zinc-blende CdSe (F-43m) by PBE → bulk modulus B0 44 GPa [expt.: CdSe (P63mc): bulk modulus = 53 GPa]
MnRu3Pt2Pd2 (Pmmm) by AM05 (remark: not the ground state) → average DOS within approximately ±0.2 eV of the Fermi level 1.204 states/eV per atom, spin polarization near the Fermi level 19.59 %, maximum local spin moment 1.933 Bohr magnetons
tetragonal barium titanate (P4mm, #99), under uniaxial strain of -1% in the [001] direction by rigid-ion Morse (force field) (remark: doubtful) → lowest Γ-point phonon frequency excluding acoustic modes (imaginary reported as negative) 192.3 cm⁻¹
VTi3O8 (P-4m2, #115), at 2.5 GPa by RPBE → net magnetic moment μ 0.08 Bohr magnetons per atom
NbRuO4 (Cmmm, #65), biaxial ε∥ = +2.4%, (001) plane by PBE → net magnetic moment μ 0.18 Bohr magnetons per atom
CuAu3 (Pm-3m, #221), under uniaxial strain of +2% in the [001] direction by r2SCAN (remark: without LO-TO splitting) → top zone-centre optical mode 158 cm⁻¹
Sn2Ge2SeTe3, sheet, -0.8% biaxial strain in its plane by rev-vdW-DF2 → strain energy 0.991 meV per atom, mean in-plane stress (σxx + σyy)/2 (negative in compression) -0.857 N/m
SnVTe4 (P2/m, #10) by HSEsol (remark: not the ground state) → net magnetic moment μ 0.24 Bohr magnetons per atom